Simulation summary

a-InGaZnO₄ surface at a coverage of 6.9 OH/nm², band of the bend of OH bonded to two Zn (mixed with the bend of OH bonded to Ga and In; the lower in wavenumber of 2 such; one mode per cell) at the reacting site after the step O-SiH2(NEt2)* + H2O → O-SiH2(OH)* + HNEt2 (earlier: SiH2(NEt2)2 binds at O-H and loses NEt2 as HNEt2), 1.2 nm² cell
functional: r2SCAN+rVV10
remark: not checked against measurements; one small patch, and a learned potential made the glass; the product may have lower forms
out-of-plane IR intensity per cell: 7.3 km/mol

α-cristobalite SiO₂(101) slab bearing 4.9 single silanols (≡Si-OH) per square nanometer of surface, band of the rock of CH3 bonded to N (mixed with the bend of NH bonded to C and Hf; the lower in wavenumber of 2 such; one mode per cell) at the reacting site after the step O-HfCl3* + MeNH2 → O-HfCl2(NHMe)* + HCl (earlier: HfCl4 binds at O-H and loses Cl as HCl), 1.6 nm² cell
functional: DFT-PBEsol
remark: not checked against measurements; another conformer than in r2SCAN+rVV10; the product may have lower forms; rough, from few k-points
in-plane infrared intensity Ix + Iy per cell: 75 km/mol

bare Ir(111), band of the C-C stretch of CH bonded to two C and Co (mixed with the bend of CH bonded to two C and Co; the higher in wavenumber of 2 such; 2 modes per cell) at the reacting site after the step CoCp(CO)2 → Co(C5H5)(CO)* + CO*, 1.0 nm² cell
functional: rev-vdW-DF2
remark: not checked against measurements; the product may have lower forms
out-of-plane IR intensity per cell: 0.4 km/mol

bare silicon (001) surface with a 2×1 reconstruction, band of the bend of SiH bonded to B, C and two Si (the lower in wavenumber of 2 such; one mode per cell) at the reacting site after the step BH3(g) → BH2* + H* (at the two atoms of one dimer (bare Si and bare C)), 2.4 nm² cell
functional: rev-vdW-DF2
remark: not checked against measurements; the product may have lower forms
out-of-plane IR intensity per cell: 0.0 km/mol